Calculated properties

With DFT-PBE, we obtain for the PtS (101) surface (No. 131) (9.2 Å film) a CBM depth below vacuum of 5.1 eV.
With DFT-PBEsol, we obtain for a neutral W antisite on the Ge site (W_{Ge}) in WGeSi (No. 107) (27-atom cell) a mean outward relaxation of the nearest neighbours around the defect of -0.015 angstrom and a maximum host-atom displacement Δr_max of 0.060 angstrom.
With DFT-HSE06, we obtain for Si substituting for Ga (next to 1 As and 3 P) in InGa2PAs2 (P3m1) (1 in 8) (remark: doubtful: a missing or small moment may come from starting with too little spin, or none) a net μ_spin per cell of 0.000 μ_B and a maximum spin magnetic moment on a single atom of 0.000 μ_B.
Calculations on a neutral vacancy on the Nb sublattice (V_{Nb}) in NbYO4 (No. 4) (24-atom cell) with SCAN yield a net μ_spin per cell of 2.997 μ_B and a maximum spin magnetic moment on a single atom of 0.605 μ_B.
Calculations on a sheet of SnZrTiS6 with DFT-PBEsol yield an ionization potential of 6.3 eV.
Calculations on a neutral H interstitial in Hf8C5 (R-3m) (26-atom cell) with DFT-r2SCAN yield a maximum host-atom displacement Δr_max of 0.020 angstrom.
Calculations on ZrSiS (P4/nmm) (under -2.4% of biaxial strain in the (001) plane) with DFT-PBEsol yield a lattice parameter a of 3.438 angstrom and a c lattice constant of 8.164 angstrom. As measured, unstrained ZrSiS (tetragonal, P4/nmm) has a = 3.544 Å.
With PBE+D3(BJ), we obtain for P on the Se site (P_{Se}) in 1T-SnSSe (under +0.75% of biaxial strain in the (0001) plane, 16.7% P) a lattice parameter a of 3.782 angstrom, a c lattice constant of 5.559 angstrom, an average of the 3 shortest interatomic distances from the doping site of 2.593 angstrom and a change in average atomic volume of -5.194 %.
Calculations on the AlAs (110) surface (4.0 Å film) with HSEsol yield a calculated band gap of 2.7 eV. In the lab, bulk AlAs (zincblende, F-43m) shows a band gap of 2.15 eV (300 K, indirect, excitonic gap, photoluminescence).
With DFT-PBE, we obtain for the L10 FeNi (101) surface (12.1 Å film) a density of states within about 0.2 eV of the Fermi energy of 0.790 states/eV per atom, a spin polarization around the Fermi energy of -49.76 % and a maximum spin magnetic moment on a single atom of 2.767 μ_B.
Calculations on ZnMgSe2 (No. 156) with DFT-r2SCAN yield a lattice parameter a of 4.103 angstrom and a c lattice constant of 6.727 angstrom.
Calculations on a neutral S antisite on the Au site (S_{Au}) (site 1 of 2) in SnAu2S3 (No. 9) (36-atom cell) with r2SCAN+D3(BJ)-ATM yield a net μ_spin per cell of 1 μ_B and a maximum spin magnetic moment on a single atom of 0.130 μ_B.
With DFT-PBE, we obtain for Sn4GeSeTe4 (R3m) a formation energy per atom of -0.3 eV atom⁻¹.
Calculations on the anatase-type ZrO2 (110) surface (No. 141) (7.1 Å film) with rSCAN yield an ionization potential of 6.2 eV.
With LAK, we obtain for Sn on the Zr site (Sn_{Zr}) (site 1 of 2) in Zr4HfN5 (No. 166) (25% Sn) a density of states within about 0.4 eV of the Fermi energy of 0.192 states/eV per atom.
With PBE+D3(BJ), we obtain for Mo3S4Se2 (Cm) a cell volume per atom of 18 Å³ per atom.